Relaxed structures from a DFT study of these cases:
- C on N's site with added H near the interface of pseudomorphic Al0.25Ga0.75N on GaN(0001)
- C on N's site near the interface of pseudomorphic Al0.25Ga0.75N on GaN(0001)

They can include metastable forms and reference structures, such as a clean host or a free molecule. Learned potentials proposed many of the starting structures, and made any amorphous part.

A periodic cell (Al20CGa140HN159, charge +4), relaxed in r2SCAN:
321
Lattice="12.7344 0 0 0 11.0283 0 0 0 25.7721" pbc="T T T"
N 0.005 1.845 0.71
N 3.191 1.842 0.663
N 6.373 1.846 0.712
N 9.555 1.843 0.665
N 1.597 4.601 0.71
N 4.785 4.601 0.709
N 7.962 4.601 0.711
N 11.148 4.601 0.71
N 0.004 7.36 0.663
N 3.191 7.362 0.708
N 6.373 7.359 0.667
N 9.554 7.361 0.711
N 1.599 10.113 0.71
N 4.78 10.114 0.711
N 7.965 10.115 0.713
N 11.145 10.114 0.711
Ga 1.605 0.926 1.324
Ga 4.778 0.927 1.33
Ga 7.971 0.928 1.333
Ga 11.141 0.927 1.326
Ga 0.006 3.682 1.333
Ga 3.195 3.673 1.32
Ga 6.375 3.681 1.342
Ga 9.555 3.674 1.326
Ga 1.593 6.447 1.319
Ga 4.787 6.442 1.329
Ga 7.959 6.442 1.331
Ga 11.153 6.445 1.324
Ga 0.005 9.191 1.329
Ga 3.191 9.197 1.341
Ga 6.373 9.19 1.331
Ga 9.556 9.196 1.343
N 1.603 0.925 3.285
N 4.781 0.927 3.291
N 7.968 0.929 3.294
N 11.143 0.927 3.287
N 0.007 3.686 3.292
N 3.198 3.677 3.278
N 6.374 3.683 3.297
N 9.553 3.68 3.286
N 4.782 6.442 3.289
N 7.961 6.442 3.291
N 11.147 6.448 3.284
N 1.595 6.452 3.278
N 0.004 9.197 3.29
N 3.19 9.199 3.296
N 6.372 9.196 3.291
N 9.554 9.199 3.299
Ga 0.004 1.837 3.905
Ga 3.189 1.844 3.925
Ga 6.372 1.844 3.927
Ga 9.555 1.846 3.933
Ga 1.611 4.612 3.885
Ga 4.782 4.603 3.923
Ga 7.963 4.604 3.926
Ga 11.138 4.609 3.904
Ga 0.002 7.361 3.925
Ga 3.189 7.361 3.922
Ga 6.37 7.361 3.929
Ga 9.551 7.361 3.925
Ga 1.595 10.116 3.925
Ga 4.78 10.118 3.926
Ga 7.96 10.119 3.928
Ga 11.146 10.117 3.926
N 1.642 4.626 5.835
N 0.017 1.843 5.861
N 3.192 1.843 5.883
N 6.378 1.845 5.885
N 9.567 1.85 5.894
N 4.789 4.602 5.88
N 7.968 4.604 5.885
N 11.15 4.612 5.859
N 0.005 7.358 5.883
N 3.193 7.363 5.88
N 6.373 7.36 5.885
N 9.554 7.361 5.883
N 1.599 10.114 5.883
N 4.783 10.117 5.883
N 7.965 10.12 5.885
N 11.151 10.116 5.885
Ga 0.06 3.717 6.408
Ga 1.602 0.923 6.519
Ga 4.787 0.924 6.522
Ga 7.971 0.928 6.525
Ga 11.161 0.922 6.524
Ga 3.203 3.681 6.512
Ga 6.378 3.681 6.522
Ga 9.561 3.692 6.523
Ga 1.604 6.448 6.513
Ga 4.783 6.439 6.519
Ga 7.963 6.441 6.523
Ga 11.146 6.442 6.52
Ga 0.008 9.196 6.522
Ga 3.194 9.197 6.521
Ga 6.375 9.198 6.523
Ga 9.555 9.199 6.522
H 11.783 3.086 8.058
C 12.65 3.636 8.443
N 1.619 0.887 8.477
N 4.781 0.918 8.476
N 7.964 0.929 8.48
N 11.155 0.909 8.49
N 3.171 3.673 8.469
N 6.356 3.677 8.477
N 9.541 3.695 8.488
N 1.58 6.422 8.47
N 4.771 6.431 8.473
N 7.949 6.438 8.478
N 11.119 6.475 8.477
N 0.001 9.191 8.478
N 3.19 9.177 8.476
N 6.367 9.194 8.477
N 9.541 9.201 8.477
Ga 3.191 1.833 9.119
Ga 6.367 1.84 9.122
Ga 9.553 1.843 9.129
Ga 1.573 4.582 9.105
Ga 4.761 4.596 9.119
Ga 7.936 4.602 9.125
Ga 3.177 7.339 9.119
Ga 6.355 7.357 9.119
Ga 9.521 7.375 9.127
Ga 12.727 7.356 9.12
Ga 1.6 10.082 9.126
Ga 4.774 10.108 9.122
Ga 7.949 10.121 9.123
Ga 11.135 10.098 9.125
Ga 0.049 1.744 9.199
Ga 11.081 4.683 9.19
N 0.002 1.812 11.122
N 3.181 1.834 11.068
N 6.364 1.836 11.073
N 9.55 1.84 11.077
N 1.575 4.586 11.057
N 4.762 4.594 11.069
N 7.95 4.597 11.075
N 11.117 4.612 11.117
N 3.175 7.342 11.069
N 6.36 7.352 11.067
N 9.54 7.354 11.077
N 12.727 7.351 11.069
N 1.59 10.104 11.076
N 4.773 10.108 11.073
N 7.952 10.113 11.074
N 11.14 10.106 11.077
Ga 1.61 0.905 11.744
Ga 4.775 0.917 11.72
Ga 7.955 0.92 11.723
Ga 11.129 0.908 11.739
Ga 3.174 3.671 11.716
Ga 6.356 3.674 11.71
Ga 9.531 3.671 11.737
Ga 12.723 3.672 11.715
Ga 1.583 6.427 11.716
Ga 4.772 6.431 11.719
Ga 7.949 6.434 11.724
Ga 11.136 6.453 11.743
Ga -0.001 9.187 11.725
Ga 3.185 9.181 11.71
Ga 6.364 9.188 11.72
Ga 9.543 9.193 11.714
N 1.623 0.932 13.688
N 4.741 0.936 13.674
N 7.984 0.937 13.676
N 11.105 0.934 13.687
N 3.175 3.64 13.67
N 9.542 3.639 13.685
N 6.36 3.676 13.652
N 12.728 3.675 13.655
N 1.555 6.447 13.67
N 4.801 6.449 13.672
N 7.923 6.45 13.676
N 11.167 6.456 13.688
N 3.18 9.187 13.652
N 6.363 9.154 13.674
N 9.546 9.191 13.656
N 12.731 9.154 13.677
Al 3.183 1.838 14.287
Ga 6.362 1.837 14.297
Al 9.543 1.836 14.291
Ga 12.73 1.835 14.301
Ga 1.585 4.593 14.298
Ga 4.767 4.594 14.295
Ga 7.949 4.596 14.301
Ga 11.135 4.595 14.301
Ga 3.178 7.348 14.295
Al 6.36 7.352 14.283
Ga 9.54 7.354 14.303
Al 12.732 7.352 14.288
Ga 1.589 10.103 14.303
Ga 4.771 10.108 14.296
Ga 7.952 10.11 14.298
Ga 11.138 10.105 14.303
N 3.182 1.839 16.178
N 9.547 1.838 16.182
N 6.364 1.873 16.25
N 1.558 4.577 16.25
N 4.802 4.578 16.247
N -0.001 7.352 16.179
N 3.18 7.386 16.247
N 6.364 7.352 16.175
N 4.742 10.092 16.249
N 12.732 1.873 16.252
N 7.924 4.578 16.252
N 11.17 4.578 16.252
N 9.547 7.388 16.253
N 1.62 10.091 16.253
N 7.986 10.092 16.251
N 11.11 10.091 16.254
Ga 1.596 0.922 16.856
Ga 4.767 0.922 16.855
Ga 7.961 0.922 16.857
Ga 11.134 0.922 16.857
Ga 3.181 3.67 16.855
Al 6.362 3.675 16.85
Ga 9.547 3.67 16.857
Al 12.731 3.676 16.852
Ga 1.584 6.436 16.856
Ga 4.778 6.436 16.854
Ga 7.948 6.437 16.856
Ga 11.146 6.437 16.856
Al 3.182 9.189 16.85
Ga 6.364 9.183 16.854
Al 9.547 9.191 16.853
Ga 12.732 9.183 16.858
N 6.364 3.678 18.743
N 12.732 3.678 18.744
N 3.182 9.191 18.743
N 9.548 9.192 18.745
N 1.623 0.939 18.811
N 4.741 0.939 18.811
N 7.989 0.939 18.812
N 11.109 0.939 18.813
N 3.182 3.64 18.811
N 9.549 3.64 18.812
N 1.558 6.453 18.812
N 4.806 6.453 18.81
N 7.924 6.453 18.812
N 11.173 6.454 18.812
N 6.365 9.154 18.811
N 12.733 9.154 18.813
Al 3.182 1.839 19.411
Ga 6.365 1.846 19.412
Al 9.548 1.839 19.411
Ga 12.733 1.845 19.413
Ga 1.584 4.593 19.412
Ga 4.778 4.594 19.412
Ga 7.951 4.593 19.412
Ga 11.145 4.594 19.412
Ga 3.182 7.359 19.412
Al 6.364 7.354 19.41
Ga 9.548 7.359 19.413
Al 12.732 7.353 19.411
Ga 1.596 10.107 19.412
Ga 4.768 10.107 19.411
Ga 7.961 10.107 19.413
Ga 11.135 10.107 19.413
N 3.185 1.841 21.304
N 9.551 1.841 21.305
N 0.001 7.355 21.305
N 6.368 7.355 21.304
N 0.001 1.878 21.373
N 6.368 1.878 21.372
N 1.56 4.579 21.372
N 4.808 4.58 21.372
N 7.927 4.579 21.372
N 11.175 4.58 21.372
N 3.185 7.392 21.372
N 9.551 7.392 21.372
N 1.625 10.094 21.372
N 4.744 10.093 21.372
N 7.991 10.094 21.373
N 11.111 10.094 21.373
Ga 1.598 0.925 21.968
Ga 4.771 0.925 21.968
Ga 7.965 0.924 21.969
Ga 11.137 0.925 21.969
Al 0 3.678 21.969
Ga 3.185 3.672 21.968
Al 6.368 3.678 21.969
Ga 9.551 3.672 21.968
Ga 1.587 6.439 21.968
Ga 4.782 6.439 21.968
Ga 7.954 6.439 21.969
Ga 11.148 6.439 21.968
Ga 0.001 9.187 21.968
Al 3.185 9.193 21.969
Ga 6.368 9.186 21.969
Al 9.551 9.193 21.97
N 1.627 0.943 23.93
N 4.744 0.943 23.93
N 7.993 0.943 23.931
N 11.11 0.943 23.93
N 3.185 3.642 23.93
N 9.551 3.642 23.93
N 0.001 3.681 23.868
N 6.369 3.68 23.868
N 1.56 6.458 23.93
N 4.811 6.458 23.93
N 7.926 6.457 23.93
N 11.177 6.458 23.93
N 0.001 9.157 23.929
N 3.185 9.196 23.867
N 6.368 9.156 23.931
N 9.551 9.195 23.869
Ga 0 1.846 24.522
Al 3.185 1.842 24.53
Ga 6.368 1.846 24.525
Al 9.55 1.842 24.532
Ga 1.59 4.598 24.521
Ga 4.781 4.598 24.522
Ga 7.956 4.598 24.523
Ga 11.145 4.598 24.522
Al 0 7.358 24.53
Ga 3.185 7.361 24.522
Al 6.368 7.357 24.534
Ga 9.55 7.361 24.523
Ga 1.596 10.111 24.523
Ga 4.773 10.112 24.524
Ga 7.963 10.112 24.525
Ga 11.139 10.112 24.523

A periodic cell (Al20CGa140HN159, charge +1, net moment 1 μB), relaxed in r2SCAN:
321
Lattice="12.7344 0 0 0 11.0283 0 0 0 25.7721" pbc="T T T"
N 0 1.83 0.708
N 3.186 1.831 0.661
N 6.367 1.833 0.71
N 9.548 1.83 0.66
N 1.591 4.587 0.709
N 4.778 4.588 0.709
N 7.955 4.588 0.708
N 11.143 4.587 0.708
N 0 7.345 0.662
N 3.185 7.347 0.709
N 6.367 7.346 0.666
N 9.549 7.347 0.708
N 1.594 10.097 0.707
N 4.774 10.101 0.711
N 7.96 10.101 0.71
N 11.14 10.097 0.707
Ga 1.601 0.911 1.321
Ga 4.771 0.914 1.33
Ga 7.963 0.914 1.33
Ga 11.133 0.911 1.32
Ga 0 3.668 1.335
Ga 3.185 3.662 1.325
Ga 6.367 3.669 1.342
Ga 9.547 3.662 1.323
Ga 1.587 6.431 1.327
Ga 4.781 6.429 1.331
Ga 7.954 6.429 1.33
Ga 11.148 6.431 1.326
Ga 0 9.176 1.33
Ga 3.185 9.182 1.342
Ga 6.367 9.177 1.331
Ga 9.55 9.182 1.342
N 1.601 0.903 3.277
N 4.773 0.911 3.29
N 7.958 0.911 3.289
N 11.13 0.903 3.276
N 3.187 3.663 3.283
N 6.365 3.668 3.297
N 9.543 3.662 3.28
N 12.732 3.663 3.291
N 1.589 6.428 3.285
N 4.777 6.425 3.29
N 7.955 6.426 3.29
N 11.143 6.429 3.284
N -0.001 9.176 3.291
N 3.185 9.179 3.297
N 6.366 9.18 3.29
N 9.548 9.18 3.297
Ga 3.182 1.829 3.925
Ga 6.365 1.829 3.925
Ga 9.547 1.829 3.924
Ga 12.731 1.809 3.885
Ga 1.596 4.589 3.907
Ga 4.772 4.588 3.925
Ga 7.956 4.588 3.924
Ga 11.13 4.589 3.903
Ga 3.182 7.342 3.926
Ga 6.365 7.344 3.929
Ga 9.548 7.342 3.925
Ga 12.733 7.341 3.931
Ga 1.591 10.096 3.923
Ga 4.775 10.101 3.925
Ga 7.956 10.101 3.925
Ga 11.14 10.097 3.923
N 0 1.774 5.832
N 3.184 1.829 5.883
N 6.367 1.831 5.882
N 9.551 1.83 5.882
N 1.595 4.577 5.86
N 4.774 4.588 5.883
N 7.957 4.589 5.882
N 11.133 4.581 5.853
N 0.002 7.332 5.892
N 3.185 7.34 5.885
N 6.368 7.346 5.885
N 9.551 7.34 5.883
N 1.594 10.091 5.881
N 4.777 10.101 5.883
N 7.96 10.101 5.882
N 11.142 10.091 5.881
Ga 12.727 3.599 6.41
Ga 1.598 0.899 6.511
Ga 4.778 0.911 6.52
Ga 7.959 0.911 6.519
Ga 11.138 0.898 6.511
Ga 3.183 3.668 6.521
Ga 6.367 3.668 6.519
Ga 9.55 3.669 6.518
Ga 1.602 6.414 6.524
Ga 4.779 6.425 6.524
Ga 7.959 6.426 6.522
Ga 11.138 6.414 6.52
Ga 0.002 9.175 6.521
Ga 3.187 9.18 6.521
Ga 6.369 9.185 6.521
Ga 9.551 9.18 6.52
H 0.05 4.779 8.026
C 0 3.768 8.446
N 1.591 0.926 8.467
N 4.779 0.917 8.474
N 7.958 0.917 8.473
N 11.148 0.929 8.468
N 3.222 3.67 8.477
N 6.368 3.673 8.475
N 9.513 3.673 8.475
N 1.612 6.431 8.489
N 4.78 6.436 8.479
N 7.959 6.437 8.477
N 11.13 6.432 8.485
N 0.001 9.186 8.476
N 3.186 9.2 8.477
N 6.369 9.192 8.475
N 9.553 9.198 8.476
Ga 3.191 1.835 9.116
Ga 6.367 1.836 9.119
Ga 9.545 1.836 9.115
Ga 0.004 1.858 9.097
Ga 4.793 4.603 9.125
Ga 7.939 4.603 9.124
Ga 0.003 7.349 9.124
Ga 3.191 7.366 9.122
Ga 6.367 7.359 9.119
Ga 9.544 7.365 9.121
Ga 1.588 10.114 9.117
Ga 4.779 10.112 9.119
Ga 7.956 10.112 9.118
Ga 11.148 10.116 9.116
Ga 1.687 4.598 9.2
Ga 11.049 4.599 9.185
N 3.188 1.844 11.066
N 6.369 1.84 11.071
N 9.551 1.844 11.065
N 0.003 1.856 11.052
N 1.62 4.61 11.126
N 4.779 4.602 11.076
N 7.96 4.603 11.075
N 11.12 4.61 11.115
N 0.003 7.356 11.073
N 3.189 7.36 11.075
N 6.37 7.357 11.067
N 9.551 7.359 11.073
N 1.591 10.12 11.069
N 4.782 10.115 11.07
N 7.958 10.115 11.07
N 11.149 10.12 11.068
Ga 1.593 0.931 11.711
Ga 4.777 0.922 11.717
Ga 7.962 0.922 11.716
Ga 11.146 0.931 11.709
Ga 0.003 3.689 11.708
Ga 3.204 3.671 11.742
Ga 6.37 3.678 11.711
Ga 9.537 3.672 11.738
Ga 4.781 6.441 11.721
Ga 7.96 6.441 11.72
Ga 1.599 6.453 11.736
Ga 11.143 6.452 11.733
Ga 0.003 9.197 11.716
Ga 3.187 9.201 11.706
Ga 6.37 9.193 11.717
Ga 9.554 9.201 11.705
N 3.185 9.196 13.649
N 9.553 9.196 13.648
N 1.623 0.944 13.667
N 4.747 0.94 13.672
N 7.992 0.94 13.671
N 11.115 0.944 13.666
N 3.191 3.642 13.688
N 9.548 3.642 13.685
N 0.002 3.682 13.65
N 6.369 3.679 13.652
N 1.564 6.461 13.685
N 4.809 6.455 13.675
N 7.93 6.455 13.674
N 11.175 6.46 13.682
N 0.002 9.161 13.671
N 6.369 9.158 13.672
Ga 0.002 1.844 14.294
Al 3.186 1.838 14.285
Ga 6.369 1.841 14.295
Al 9.552 1.839 14.284
Ga 1.594 4.6 14.296
Ga 4.781 4.6 14.302
Ga 7.957 4.6 14.301
Ga 11.144 4.6 14.296
Al 0.002 7.361 14.288
Ga 3.188 7.36 14.299
Al 6.369 7.357 14.282
Ga 9.551 7.36 14.297
Ga 1.593 10.116 14.292
Ga 4.777 10.113 14.294
Ga 7.961 10.113 14.293
Ga 11.145 10.116 14.291
N 3.185 1.838 16.174
N 9.553 1.838 16.173
N 0.002 1.876 16.246
N 6.369 1.875 16.247
N 1.563 4.58 16.248
N 11.175 4.58 16.247
N 0.002 7.356 16.176
N 3.187 7.391 16.249
N 6.369 7.354 16.172
N 9.552 7.391 16.248
N 1.624 10.094 16.245
N 4.746 10.093 16.246
N 7.991 10.093 16.245
N 11.113 10.094 16.244
N 4.809 4.58 16.251
N 7.929 4.58 16.25
Al 0.001 3.678 16.849
Al 3.185 9.193 16.849
Al 9.552 9.193 16.848
Ga 1.599 0.924 16.854
Ga 4.771 0.923 16.854
Ga 7.966 0.924 16.854
Ga 11.138 0.924 16.854
Ga 3.185 3.67 16.854
Al 6.369 3.677 16.852
Ga 9.552 3.67 16.853
Ga 1.588 6.439 16.854
Ga 4.784 6.44 16.856
Ga 7.954 6.439 16.855
Ga 11.15 6.439 16.854
Ga 0.001 9.187 16.854
Ga 6.369 9.185 16.853
N 0.001 3.676 18.738
N 6.368 3.675 18.74
N 3.184 9.191 18.738
N 9.552 9.191 18.738
N 1.625 0.938 18.808
N 4.743 0.938 18.808
N 7.993 0.938 18.808
N 11.111 0.938 18.808
N 3.184 3.638 18.808
N 9.551 3.638 18.808
N 1.56 6.452 18.808
N 4.809 6.452 18.809
N 7.927 6.452 18.809
N 11.176 6.452 18.808
N 0.001 9.153 18.808
N 6.368 9.152 18.807
Ga 0.001 1.845 19.412
Al 3.184 1.838 19.411
Ga 6.368 1.844 19.412
Al 9.551 1.838 19.41
Ga 1.587 4.591 19.412
Ga 4.782 4.591 19.412
Ga 7.954 4.591 19.412
Ga 11.149 4.591 19.412
Al 0.001 7.352 19.41
Ga 3.184 7.359 19.412
Al 6.368 7.352 19.412
Ga 9.552 7.359 19.412
Ga 1.598 10.106 19.412
Ga 4.771 10.105 19.412
Ga 7.965 10.105 19.412
Ga 11.137 10.106 19.412
N 3.184 1.836 21.299
N 9.551 1.835 21.299
N 0 7.35 21.299
N 6.367 7.35 21.3
N 0 1.873 21.369
N 6.367 1.873 21.369
N 1.559 4.574 21.369
N 4.808 4.574 21.369
N 7.926 4.574 21.369
N 11.176 4.574 21.369
N 3.184 7.388 21.369
N 9.551 7.388 21.369
N 1.625 10.088 21.369
N 4.743 10.088 21.369
N 7.992 10.088 21.369
N 11.11 10.088 21.369
Ga 1.598 0.92 21.969
Ga 4.769 0.92 21.97
Ga 7.965 0.92 21.969
Ga 11.136 0.92 21.969
Al 0 3.673 21.971
Ga 3.184 3.666 21.969
Al 6.367 3.673 21.971
Ga 9.551 3.666 21.969
Ga 1.586 6.434 21.969
Ga 4.782 6.435 21.97
Ga 7.953 6.434 21.97
Ga 11.149 6.434 21.969
Ga 0 9.18 21.969
Al 3.184 9.188 21.971
Ga 6.367 9.18 21.971
Al 9.55 9.188 21.971
N 1.626 0.934 23.928
N 4.741 0.934 23.928
N 7.992 0.934 23.927
N 11.107 0.933 23.928
N 3.183 3.631 23.928
N 9.549 3.631 23.927
N -0.001 3.671 23.865
N 6.366 3.671 23.865
N 1.557 6.449 23.928
N 4.81 6.449 23.928
N 7.923 6.449 23.928
N 11.176 6.449 23.927
N -0.001 9.145 23.926
N 6.366 9.145 23.929
N 3.184 9.185 23.865
N 9.549 9.185 23.864
Ga -0.001 1.836 24.523
Al 3.184 1.833 24.533
Ga 6.366 1.837 24.526
Al 9.549 1.833 24.532
Ga 1.588 4.589 24.524
Ga 4.779 4.589 24.525
Ga 7.954 4.589 24.524
Ga 11.145 4.588 24.524
Al -0.001 7.347 24.533
Al 6.366 7.347 24.536
Ga 3.183 7.351 24.525
Ga 9.549 7.352 24.525
Ga 1.595 10.101 24.524
Ga 4.771 10.102 24.526
Ga 7.962 10.102 24.526
Ga 11.138 10.1 24.523

A periodic cell (Al20CGa140HN159), relaxed in r2SCAN:
321
Lattice="12.7344 0 0 0 11.0283 0 0 0 25.7721" pbc="T T T"
N 0.006 1.839 0.707
N 3.192 1.836 0.659
N 6.374 1.841 0.71
N 9.556 1.839 0.662
N 1.598 4.596 0.707
N 4.786 4.596 0.706
N 7.963 4.596 0.708
N 11.149 4.596 0.708
N 0.005 7.355 0.659
N 3.192 7.356 0.706
N 6.374 7.354 0.664
N 9.555 7.356 0.708
N 1.599 10.107 0.707
N 4.781 10.109 0.71
N 7.966 10.11 0.711
N 11.146 10.108 0.708
Ga 1.605 0.921 1.328
Ga 4.778 0.923 1.335
Ga 7.971 0.923 1.337
Ga 11.142 0.922 1.331
Ga 0.006 3.677 1.34
Ga 3.194 3.669 1.324
Ga 6.375 3.677 1.346
Ga 9.556 3.67 1.332
Ga 1.593 6.442 1.324
Ga 4.787 6.437 1.333
Ga 7.96 6.437 1.335
Ga 11.153 6.44 1.329
Ga 0.005 9.186 1.333
Ga 3.19 9.192 1.345
Ga 6.373 9.185 1.336
Ga 9.556 9.191 1.347
N 1.606 0.918 3.281
N 4.783 0.921 3.291
N 7.971 0.923 3.294
N 11.146 0.92 3.286
N 0.01 3.679 3.291
N 3.201 3.671 3.277
N 6.377 3.677 3.297
N 9.556 3.674 3.286
N 1.597 6.446 3.276
N 4.785 6.435 3.289
N 7.964 6.436 3.291
N 11.15 6.442 3.282
N 0.006 9.191 3.289
N 3.192 9.193 3.296
N 6.375 9.19 3.292
N 9.557 9.193 3.299
Ga 0.011 1.832 3.911
Ga 3.192 1.838 3.928
Ga 6.377 1.839 3.929
Ga 9.562 1.842 3.937
Ga 1.615 4.606 3.89
Ga 4.785 4.596 3.925
Ga 7.969 4.597 3.929
Ga 11.145 4.603 3.911
Ga 0.005 7.355 3.928
Ga 3.192 7.355 3.924
Ga 6.374 7.354 3.932
Ga 9.557 7.354 3.929
Ga 1.599 10.11 3.927
Ga 4.784 10.112 3.928
Ga 7.965 10.113 3.93
Ga 11.15 10.112 3.929
N 1.643 4.621 5.834
N 0.018 1.837 5.859
N 3.192 1.837 5.883
N 6.378 1.839 5.886
N 9.567 1.845 5.895
N 4.79 4.596 5.88
N 7.97 4.598 5.886
N 11.153 4.606 5.859
N 0.005 7.353 5.883
N 3.193 7.357 5.88
N 6.373 7.355 5.886
N 9.555 7.356 5.884
N 1.599 10.108 5.883
N 4.783 10.112 5.884
N 7.965 10.115 5.886
N 11.151 10.112 5.886
Ga 0.062 3.709 6.422
Ga 1.597 0.918 6.522
Ga 4.785 0.92 6.521
Ga 7.971 0.924 6.526
Ga 11.164 0.92 6.526
Ga 3.2 3.676 6.512
Ga 6.378 3.677 6.522
Ga 9.565 3.69 6.526
Ga 1.602 6.441 6.512
Ga 4.781 6.433 6.519
Ga 7.964 6.436 6.524
Ga 11.145 6.434 6.522
Ga 0.007 9.19 6.522
Ga 3.192 9.191 6.52
Ga 6.374 9.193 6.523
Ga 9.556 9.194 6.522
H 11.773 3.118 8.048
N 1.622 0.874 8.479
N 4.783 0.914 8.477
N 7.966 0.927 8.481
N 11.156 0.904 8.49
C 12.654 3.628 8.453
N 3.171 3.668 8.469
N 6.356 3.673 8.479
N 9.541 3.693 8.491
N 1.583 6.42 8.47
N 4.772 6.424 8.474
N 7.95 6.434 8.479
N 11.117 6.475 8.48
N 0.002 9.185 8.479
N 3.193 9.169 8.478
N 6.368 9.19 8.478
N 9.541 9.199 8.479
Ga 3.191 1.828 9.111
Ga 6.371 1.836 9.116
Ga 9.562 1.843 9.122
Ga 1.569 4.577 9.093
Ga 4.763 4.589 9.113
Ga 7.945 4.595 9.117
Ga 3.18 7.333 9.113
Ga 6.36 7.351 9.113
Ga 9.529 7.37 9.12
Ga 12.729 7.351 9.113
Ga 1.604 10.08 9.119
Ga 4.777 10.104 9.115
Ga 7.955 10.118 9.117
Ga 11.139 10.099 9.118
Ga 0.057 1.76 9.184
Ga 11.102 4.677 9.184
N 0.004 1.805 11.122
N 3.18 1.829 11.066
N 6.364 1.832 11.072
N 9.551 1.836 11.076
N 1.576 4.582 11.054
N 4.761 4.589 11.069
N 7.949 4.593 11.076
N 11.116 4.609 11.123
N 3.176 7.337 11.069
N 6.359 7.348 11.067
N 12.727 7.346 11.068
N 9.539 7.35 11.078
N 1.59 10.097 11.076
N 4.773 10.104 11.072
N 7.951 10.11 11.074
N 11.14 10.101 11.076
Ga 1.605 0.9 11.734
Ga 4.772 0.914 11.711
Ga 7.957 0.918 11.714
Ga 11.132 0.905 11.728
Ga 3.17 3.667 11.705
Ga 6.356 3.672 11.701
Ga 9.532 3.67 11.728
Ga 12.72 3.665 11.7
Ga 1.58 6.421 11.706
Ga 4.771 6.426 11.71
Ga 7.949 6.431 11.714
Ga 11.133 6.447 11.735
Ga 3.183 9.177 11.702
Ga 6.363 9.184 11.711
Ga 9.543 9.189 11.705
Ga 12.732 9.181 11.715
N 6.36 3.672 13.648
N 12.728 3.67 13.65
N 3.182 9.182 13.649
N 1.625 0.927 13.686
N 4.742 0.932 13.671
N 7.986 0.933 13.674
N 11.105 0.929 13.684
N 3.176 3.635 13.667
N 9.541 3.635 13.684
N 1.555 6.443 13.667
N 4.802 6.445 13.67
N 7.923 6.447 13.674
N 11.168 6.454 13.688
N 6.364 9.15 13.671
N 12.732 9.149 13.675
N 9.546 9.187 13.652
Al 3.184 1.834 14.279
Ga 6.364 1.834 14.289
Al 9.545 1.833 14.284
Ga 12.732 1.832 14.29
Ga 1.585 4.588 14.289
Ga 4.769 4.59 14.287
Ga 7.95 4.591 14.293
Ga 11.137 4.591 14.29
Al -0.001 7.348 14.281
Ga 3.179 7.344 14.287
Al 6.362 7.348 14.276
Ga 9.543 7.351 14.296
Ga 1.591 10.1 14.294
Ga 4.772 10.104 14.288
Ga 7.954 10.106 14.29
Ga 11.139 10.102 14.295
N 3.184 1.836 16.171
N 9.548 1.834 16.175
N -0.001 1.87 16.246
N 6.365 1.87 16.245
N 1.559 4.573 16.244
N 4.803 4.573 16.243
N 7.924 4.574 16.248
N 11.171 4.574 16.246
N 0 7.348 16.173
N 6.364 7.349 16.169
N 3.182 7.383 16.243
N 9.547 7.385 16.25
N 1.622 10.086 16.248
N 4.742 10.088 16.244
N 7.988 10.088 16.246
N 11.11 10.086 16.249
Ga 1.597 0.919 16.849
Ga 4.768 0.919 16.85
Ga 3.182 3.666 16.85
Al 6.364 3.672 16.845
Al 12.732 3.672 16.845
Ga 4.779 6.433 16.848
Ga 11.147 6.433 16.85
Al 3.183 9.185 16.845
Ga 6.365 9.18 16.849
Al 9.548 9.187 16.848
Ga 7.962 0.919 16.851
Ga 11.135 0.918 16.851
Ga 9.548 3.666 16.85
Ga 1.585 6.432 16.85
Ga 7.949 6.434 16.851
Ga -0.001 9.179 16.852
N 0 3.674 18.736
N 6.366 3.673 18.736
N 3.184 9.187 18.736
N 9.55 9.188 18.738
N 1.625 0.935 18.805
N 4.743 0.935 18.805
N 7.992 0.935 18.807
N 11.11 0.935 18.806
N 3.184 3.635 18.805
N 9.55 3.636 18.806
N 1.559 6.449 18.806
N 4.809 6.449 18.804
N 7.925 6.45 18.806
N 11.176 6.45 18.806
N 0 9.149 18.807
N 6.367 9.149 18.805
Ga 0.001 1.842 19.41
Al 3.184 1.835 19.408
Ga 6.367 1.842 19.41
Al 9.551 1.836 19.409
Ga 1.586 4.589 19.41
Ga 4.781 4.59 19.41
Ga 7.953 4.589 19.41
Ga 11.148 4.589 19.41
Al 0 7.349 19.409
Al 6.367 7.35 19.409
Ga 3.184 7.356 19.41
Ga 9.551 7.356 19.41
Ga 1.599 10.103 19.41
Ga 4.77 10.103 19.41
Ga 7.964 10.104 19.411
Ga 11.137 10.104 19.411
N 3.186 1.836 21.297
N 9.553 1.837 21.297
N 0.002 7.351 21.297
N 6.369 7.351 21.297
N 0.002 1.875 21.366
N 6.37 1.875 21.367
N 1.561 4.574 21.367
N 4.811 4.575 21.367
N 7.928 4.575 21.367
N 11.178 4.575 21.367
N 3.186 7.389 21.366
N 9.553 7.389 21.367
N 1.627 10.089 21.366
N 4.745 10.089 21.366
N 7.994 10.089 21.367
N 11.111 10.089 21.367
Ga 1.601 0.921 21.97
Ga 4.772 0.921 21.97
Ga 7.968 0.921 21.971
Ga 11.138 0.921 21.97
Al 0.002 3.675 21.971
Ga 3.186 3.667 21.97
Al 6.37 3.675 21.971
Ga 9.553 3.667 21.97
Ga 1.588 6.436 21.97
Ga 4.785 6.436 21.97
Ga 7.954 6.436 21.971
Ga 11.151 6.436 21.97
Ga 0.002 9.182 21.969
Al 3.186 9.189 21.971
Ga 6.369 9.181 21.972
Al 9.553 9.189 21.972
N 1.631 0.939 23.925
N 4.746 0.938 23.925
N 7.998 0.939 23.927
N 11.111 0.939 23.926
N 3.188 3.635 23.925
N 9.554 3.636 23.926
N 0.004 3.676 23.863
N 6.372 3.675 23.863
N 1.561 6.453 23.925
N 4.815 6.453 23.925
N 7.928 6.453 23.926
N 11.181 6.453 23.926
N 6.371 9.15 23.927
N 0.004 9.15 23.924
N 3.188 9.191 23.862
N 9.554 9.19 23.863
Ga 0.004 1.842 24.527
Al 3.189 1.837 24.535
Ga 6.372 1.842 24.53
Al 9.555 1.838 24.537
Ga 1.593 4.593 24.527
Ga 4.785 4.593 24.527
Ga 7.959 4.593 24.529
Ga 11.15 4.593 24.528
Al 0.004 7.353 24.534
Ga 3.189 7.357 24.527
Al 6.372 7.352 24.538
Ga 9.554 7.357 24.529
Ga 1.6 10.106 24.527
Ga 4.776 10.107 24.529
Ga 7.967 10.107 24.531
Ga 11.143 10.107 24.529
